First-principles data

## gold indium tin antimonide (Au₂In₂SnSb) (space group No. 115)
r2SCAN results
formation energy: -0.1 eV/atom

## Ni₂AuSn intermetallic (space group No. 225)
HSE06 results
remark: doubtful: it includes the strain energy of another functional's geometry
formation energy: -0.2 eV/atom

## Sc₄PS₃ (space group No. 221)
PET-OMAD-S (machine-learned potential) results
formation energy: -2.0 eV/atom

## Rh3NiGa2 (space group P-3m1)
HSE06 results
formation energy: -0.8 eV/atom

## Ba2CdF6 (space group Immm)
PBEsol results
formation energy: -3.3 eV/atom

## TiMoCN (space group No. 25)
r2SCAN+SOC results
formation energy: -0.6 eV/atom

## Mo₃Ni₂ intermetallic (space group No. 12)
TM results
remark: doubtful: it includes the strain energy of another functional's geometry
formation energy: 0.0 eV/atom

## TlZnInI2Br4 (space group C2)
r2SCAN results
formation energy: -1.0 eV/atom

## vanadium chromium boride (VCrB) (space group No. 46)
rMS-RPBEl results
formation energy: -0.4 eV/atom

## TiNi₄ intermetallic (space group No. 87)
r2SCAN+rVV10 results
formation energy: -0.3 eV/atom

## indium manganese vanadium bromide (InMnVBr₆) (space group No. 149)
r2SCAN results
formation energy: -1.2 eV/atom

## Ga₃P₂As (space group No. 119)
SCAN results
remark: doubtful: it includes the strain energy of another functional's geometry
formation energy: -0.4 eV/atom

## BaSr3O3 (space group R3m)
vdW-DF-C09 results
formation energy: -2.4 eV/atom

## ZrTi₂Al₂ intermetallic (space group No. 127)
LDA results
remark: doubtful: it includes the strain energy of another functional's geometry
formation energy: -0.3 eV/atom

## Ti₂Al intermetallic (space group No. 63)
r2SCAN+D3(BJ) results
formation energy: -0.3 eV/atom

## lutetium zirconium nitride (Lu₂ZrN₃) (space group No. 164)
PET-OMAD-S (machine-learned potential) results
formation energy: -1.8 eV/atom